According to r²SCAN+rVV10, cubic As3 In4 P1 (space group P-43m, #215) has an average QTAIM charge of In of 0.87 e, an average QTAIM charge of As of -0.84 e and an average QTAIM charge of P of -0.95 e.
At the r²SCAN level, TaRu3P2 (space group Pmc21) shows an average QTAIM charge of Ta of 1.52 e, an average QTAIM charge of Ru of -0.16 e and an average QTAIM charge of P of -0.52 e.
According to r²SCAN, tetragonal As2 Ce1 Ni2 (space group I4/mmm, #139) has an average QTAIM charge of Ce of 1.53 e, an average QTAIM charge of Ni of -0.07 e and an average QTAIM charge of As of -0.70 e.
According to r²SCAN, orthorhombic P4 Pd1 Sr3 (space group Immm, #71) has an average QTAIM charge of Sr of 1.42 e, an average QTAIM charge of Pd of -0.24 e and an average QTAIM charge of P of -1.01 e.
At the r²SCAN+U level, rhombohedral Co1 Mn4 O8 (space group R-3m, #166) shows an average QTAIM charge of Co of 1.42 e, an average QTAIM charge of Mn of 1.88 e and an average QTAIM charge of O of -1.12 e.
According to r²SCAN, tetragonal Ir1 Ni4 Pd1 (space group P4/mmm, #123) has an average QTAIM charge of Ni of 0.14 e, an average QTAIM charge of Ir of -0.32 e and an average QTAIM charge of Pd of -0.24 e.
According to r²SCAN, tetragonal Mg4 Sc5 Y1 (space group P4/mmm, #123) has an average QTAIM charge of Y of 0.63 e, an average QTAIM charge of Sc of 0.63 e and an average QTAIM charge of Mg of -0.90 e.
At the r²SCAN+U level, tetragonal As1 Cr2 O6 (space group P4_2/mnm, #136) shows an average QTAIM charge of Cr of 2.02 e, an average QTAIM charge of As of 2.91 e and an average QTAIM charge of O of -1.16 e.
According to r²SCAN, KNa3Zn2Ge2 (space group Pm) has an average QTAIM charge of K of 0.70 e, an average QTAIM charge of Na of 0.79 e, an average QTAIM charge of Zn of -0.19 e and an average QTAIM charge of Ge of -1.36 e.
According to r²SCAN+U, monoclinic Ba1 Co1 La1 O4 (space group Cm, #8) has an average QTAIM charge of Ba of 1.53 e, an average QTAIM charge of La of 2.11 e, an average QTAIM charge of Co of 1.49 e and an average QTAIM charge of O of -1.28 e.
At the r²SCAN level, cubic Ir1 Mg1 Pd1 Y1 (space group F-43m, #216) shows an average QTAIM charge of Y of 1.68 e, an average QTAIM charge of Mg of 1.58 e, an average QTAIM charge of Ir of -2.07 e and an average QTAIM charge of Pd of -1.18 e.
At the r²SCAN+rVV10 level, C12H11NO2S2 (space group P-1) shows an average QTAIM charge of C of 0.16 e, an average QTAIM charge of H of 0.07 e, an average QTAIM charge of O of -1.13 e, an average QTAIM charge of N of -1.32 e and an average QTAIM charge of S of 0.49 e.
At the r²SCAN level, tetragonal As3 Mg1 Pd4 Sr2 (space group P-4m2, #115) shows an average QTAIM charge of Sr of 1.41 e, an average QTAIM charge of Mg of 1.53 e, an average QTAIM charge of Pd of -0.67 e and an average QTAIM charge of As of -0.55 e.
According to r²SCAN, triclinic Ag2 Ga1 S4 Y1 (space group P1, #1) has an average QTAIM charge of Ag of 0.41 e, an average QTAIM charge of Y of 2.02 e, an average QTAIM charge of Ga of 1.30 e and an average QTAIM charge of S of -1.04 e.
At the r²SCAN level, monoclinic B2 Ni8 Pt1 (space group C2/m, #12) shows an average QTAIM charge of Ni of 0.14 e, an average QTAIM charge of Pt of -0.67 e and an average QTAIM charge of B of -0.23 e.
According to r²SCAN, orthorhombic Co1 Fe5 Ga2 (space group Pbam, #55) has an average QTAIM charge of Fe of 0.08 e, an average QTAIM charge of Co of -0.20 e and an average QTAIM charge of Ga of -0.10 e.